Task: estimate the r2SCAN+rVV10 result for the reaction Mo(CO)6 → Mo(CO)5* + CO* at a full inhibitor layer of 1,2,4-triazole (bound by triazole → C2H2N3* + ½ H2; 5.6 per nm²), less one molecule per cell, on bare TiN(100) surface (1.78 nm² surface unit cell) (remark: not checked against measurements; from a constrained structure, not a true saddle; its electronic state is in doubt).
Answer: ΔE‡ relative to the separated reactants 3.34 eV, reaction barrier from the adsorbed state 4.29 eV and shift of the transition-state energy by the inhibitor, inhibited less uninhibited surface, each at its best site 4.43 eV